Simulation summary

At the r2SCAN+rVV10//rev-vdW-DF2 level, CCHCHCHC(C)CHC on Ru(0001) with 3.9 preadsorbed CO per nm² (1.02 nm² cell) (remark: the same calculation in rev-vdW-DF2 missed its lab check on clean surfaces) shows a ΔE$_{form}$ (ref. CH$_4$(g) and H$_2$(g)) of 8.39 eV and a change in adsorption energy relative to the clean surface (positive = weaker binding) of 0.08 eV.

According to RPBE//rev-vdW-DF2, O(ads) on Mo(110) with an existing CO coverage of 7.1 nm⁻² (1.12 nm² cell) (remark: the same calculation in rev-vdW-DF2 missed its lab check on clean surfaces) has a ΔE$_{form}$ (ref. H$_2$O(g) and H$_2$(g)) of -1.08 eV and a change in adsorption energy relative to the clean surface (positive = weaker binding) of 0.33 eV.

According to HSE06, O interstitial in amorphous Ga-Zn-O (Ga:Zn = 1:5) (at a site where it rests at charge 0 as a peroxide ion, with O bonded to Zn at 2.01 Å, Zn at 2.05 Å, Zn at 2.08 Å, and O bonded to Zn at 2.00 Å, Zn at 2.14 Å, Fermi level at the conduction band minimum, against ½O2) (remark: a learned potential made the glass; not checked against measurements, and a related check on crystals missed; a single hole may be bound too weakly; one site in one model; a lower form of another sort isn't counted) has a defect formation energy E^f[X^q] for q = -1 of 0.22 eV.

According to rev-vdW-DF2, SiBr$_3$ adsorbed on the Si-terminated (112) surface of tetragonal MoSi$_2$ (remark: this method missed its lab check) has a formation energy w.r.t. HBr(g) + SiH$_4$(g) + H$_2$(g) of -3.58 eV.

At the HSE06 (relaxed in HSE06) level, a-InGaZnO (In:Ga:Zn = 5:1:6) with one O atom replaced by Cl (at an O site originally bonded to Ga at 1.82 Å, In at 2.13 Å, In at 2.19 Å, Fermi level at the conduction band minimum, against ½Cl2 and ½O2) (remark: a learned potential made the glass; not checked against measurements; one site in one model) shows a defect formation energy E^f[X^q] for q = +1 of 1.43 eV and a defect formation energy E^f[X^q] for q = -1 of 4.37 eV.

At the optB88-vdW//rev-vdW-DF2 level, Al(CH3)F adsorbed on Al-terminated Al3Ta(110) (remark: the same calculation in rev-vdW-DF2 missed its lab check) shows a formation energy referenced to solid Al and gas-phase CH$_4$, HF and H$_2$ of -1.90 eV.

According to RPBE//rev-vdW-DF2, HCO on Rh(111) with 4.0 preadsorbed CHC per nm² (1.01 nm² cell) (remark: the same calculation in rev-vdW-DF2 missed its lab check on clean surfaces; the surface itself rearranges; the layer rearranges into a lower form than its reference) has a formation energy w.r.t. CH$_4$(g) + H$_2$O(g) + H$_2$(g) of 2.03 eV.

According to optB88-vdW//rev-vdW-DF2, AlCl₂ on the Al-terminated (110) surface of Al₃Ti (remark: the same calculation in rev-vdW-DF2 missed its lab check) has an E$_f$ [reference phases: Al(s), HCl(g), H$_2$(g)] of -3.62 eV.

At the HSE06 level, nitrogen incorporated in place of oxygen in an amorphous In-Zn-O network (In-to-Zn ratio of 1 to 1) (at an O site originally bonded to In at 2.08 Å, In at 2.12 Å, In at 2.15 Å, Fermi level at the conduction band minimum, against ½N2 and ½O2) (remark: a learned potential made the glass; not checked against measurements, and a related check on crystals missed; one site in one model; may include the glass's own relaxation; includes a lasting rearrangement of the glass) shows a defect formation energy E^f[X^q] for q = +1 of 5.88 eV.

At the rev-vdW-DF2 level, atomic O adsorbed on Ir(111) precovered with 2.9 CH2CHCH2 per nm² (1.03 nm² cell) (remark: this method missed its lab check on clean surfaces) shows a ΔE$_{form}$ (ref. H$_2$O(g) and H$_2$(g)) of 0.34 eV and a change in adsorption energy relative to the clean surface (positive = weaker binding) of -0.10 eV.

According to r²SCAN, interstitial carbon near the 4H-SiC(1$\bar{1}$00)/SiO$_2$ interface (5.7 Å into the amorphous SiO2 from interface 1, bonded to 1 O + 1 Si at charge +2, bonded to 1 O + 2 Si at charge -2, Fermi level at the VBM of 4H-SiC, against graphite) (remark: one site in one model; a lower electronic state wasn't relaxed; includes a wider rearrangement of the stack; the defect moves or rebonds away from this site; not checked against measurements) has an E^f (q = -2) of 10.69 eV.

According to r2SCAN+rVV10//rev-vdW-DF2, acac adsorbed on Ni/Si-terminated NiSi(010) (axes b < a < c) (acac: acetylacetonate) (remark: the same calculation in rev-vdW-DF2 missed its lab check) has a formation energy w.r.t. CH$_4$(g) + H$_2$O(g) + H$_2$(g) of 2.72 eV.